Simulation summary

[r²SCAN] HfTi4NbN6 in P3m1, neutral Hf-on-Ti antisite (site 1 of 4), 48-atom cell: DOS near EF (about ±0.4 eV) = 0.404 states/eV per atom